## Sc$_{2}$GaBP$_{4}$ (Pm, No. 6)
PBEsol results
θ$_{D}$ from the mean sound velocity: 459.5 K

## WAlO4 (C2/m), +0.5% biaxial strain in the (010) plane
PET-OMat-S+D3(BJ) (machine-learned potential) results
remark: doubtful; without LO-TO splitting
highest-frequency Γ mode without LO–TO splitting: 832 1/cm

## GaBP2 (P3m1), +3% biaxial strain in the (0001) plane
revTPSS results
theoretical band gap E$_{g}$: 0.32 eV

## Hf3Nb3Au2 (R32)
HSE06 results
electronic density of states near the Fermi level (within about 0.4 eV): 0.471 states/eV per atom
G$_{VRH}$: 83.94 GPa
Young's modulus E in the Hill approximation: 215.0 GPa
maximum phonon frequency at Γ (simulation cell): 276.9 1/cm
ΔH$_{mix}$ relative to Nb$_{3}$Au (Pm$\bar{3}$n) and Hf$_{3}$Au (Pm$\bar{3}$n): -60.19 meV/atom
Poisson's ratio ν$_{H}$ in the Hill approximation: 0.281

## PbSn$_{4}$GeS$_{2}$Te$_{4}$ (Cm, No. 8)
N12 results
formation enthalpy: -0.26 eV per atom

## wurtzite BeS (P63mc), +0.75% biaxial strain in the (11-20) plane
PBEsol results
E(ε) − E(0): 0.916 meV/atom
half-trace of the in-plane stress tensor (compression negative): 1.628 GPa

## strontium calcium zinc silicide SrCaZn$_{2}$Si$_{2}$ (P$\bar{3}$m1, No. 164)
PBEsol results
remark: doubtful
phonon-limited in-plane resistivity ρ$_{ab}$ at room temperature: 56.27 uOhm cm
phonon contribution to the c-axis resistivity at room temperature: 170.7 uOhm cm
electron-phonon coupling parameter: 0.216
conduction-electron mean free path at room temperature: 10.84 nm

## rubidium sodium niobium oxide RbNaNb$_{2}$O$_{6}$ (Pm, No. 6), on the lattice of KNaNb2O6
HSE06 results
theoretical direct gap E$_{g}$,dir: 3.737 eV